First-principles data

Within DFT-r2SCAN, AsSc2Se in P6_3/mmc is found to have an electrical resistivity due to phonon scattering at 300 K in the direction of highest conductivity (r²SCAN plus any spin-orbit coupling correction) of 19.99 micro-ohm cm.